First-principles data

1. clean W(110) surface, reaction HfCp(NMe2)3 → C11H22HfN3* + H* (by C-H scission; HfCp(NMe2)3 = (cyclopentadienyl)tris(dimethylamido)hafnium) at a full inhibitor layer of benzotriazole (bound by benzotriazole → C6H5N3*; 2.0 per nm²), surface cell area 1.48 nm²: r2SCAN+rVV10 (remark: an unconfirmed saddle) Bader net atomic charge of the reacting W at the saddle point 0.15 e, Bader net atomic charge of the reacting C at the saddle point 0.51 e, Bader net atomic charge of the reacting H at the saddle point -0.35 e